DFT results

Ag segregated at the Σ5 (310)[001] symmetric tilt grain boundary in fcc Ir, Ir substitutional site, 2.3 Å off the boundary plane, 1 solute/0.94 nm²
functional: r2SCAN
remark: this method missed its lab check
segregation energy from a substitutional site in bulk Ir (negative if bound): -0.08 eV